Computed values

Within WC, ZrRhAl₅ (P4/mmm, no. 123) is found to have a density of states within about 0.4 eV of the Fermi level of 0.328 states/eV per atom. Within SOGGA, a neutral Pt vacancy in Ca2PtAl3 (P63/mmc) (36-atom cell, from the pure elements) is found to have a formation energy of 4.2 eV.